Mg1 N2 Ti1 in I4₁/amd, spin polarisation off / DFT (r2SCAN) / mean atomic volume 9.7 A^3/atom
Lu2InN3 in P-3m1 / derived from G0W0 with the Wannier-Mott model (from r2SCAN) / theoretical absolute difference between the optical band gap and 2.1 eV 0.05 eV
LiScIr2 in Fm-3m / DFT (PBE) / formation energy from the elements -0.46 eV per atom
Fe4 Hf1 Ta1 in P6₃mc / DFT (r2SCAN) / formation energy from the elements -0.15 eV per atom
Cu3 Mn1 Na4 O12 in Cm / DFT (r2SCAN) / theoretical density 2.97 g cm⁻³ / cohesive energy 3.76 eV per atom / N(E_F) 0.40 per eV per atom
2H-MoTe2 in P63/mmc / HSE06 with spin-orbit coupling / difference between the direct and fundamental band gaps (HSE06+SOC) 0.11 eV / HSE06 band gap reduction due to spin-orbit coupling 0.05 eV
Ca1 Fe3 O6 in C2/m / DFT (r2SCAN) / mean atomic volume 12.1 A^3/atom
Br3 Cs2 I1 Tl2 in R3̄m / r2SCAN+rVV10 / magnetization M 0.00 μ_B/atom
Li1 Na1 O6 V2 in C2, spin polarisation off / DFT (r2SCAN) / theoretical density 2.88 g cm⁻³ / cohesive energy 5.41 eV per atom
NaAg3Bi2O6 in P-6c2 / DFT (r2SCAN) / mean atomic volume 16.7 A^3/atom
Cr1 S3 Sr2 in P4/nmm / DFT (r2SCAN) / highest magnetic moment on any atom 3.12 Bohr magnetons / spontaneous magnetization 0.00 T / E(lowest non-FM order) − E(FM) -15 meV per magnetic atom
Fe3 Mn3 P1 Si2 in P6̄2m / DFT (r2SCAN) / highest magnetic moment on any atom 3.13 Bohr magnetons / spontaneous magnetization 1.54 T / absolute value of the spin polarization at E_F 54 % / E(lowest non-FM order) − E(FM) 106 meV per magnetic atom